| formula | symmetry | system | theory | work function Φ [eV] |
|---|---|---|---|---|
| IrHf2Si2 (1 0 0) | Immm, no. 71 | 5.6 Å film | HSE06 | 4.30 |
| Hg2Rb4O (0 1 0) | C2/m, no. 12 | 4.2 Å film | PBEsol | 2.10 |
| Mo3BaTe3 (0001) | P6_3/m, no. 176 | 11.4 Å film | PBEsol | 3.35 |
| ZnAgPtSc (1 1 0) | F-43m, no. 216 | 6.8 Å film | LDA | 4.03 |
| Hf5CoZn4 | P4/mmm | (110) surface, 6.8 Å film | PBEsol | 4.34 |
| In3Pt2La3 (10-10) | P-62m, no. 189 | 6.7 Å film | PBEsol | 2.91 |
| MoPt2-type Pt2W (0 1 0) | - | 9.9 Å film | LDA | 5.45 |
| TaZrC2 (1 0 0) | P4/nmm, no. 129 | 8.0 Å film | HSE06 | 3.38 |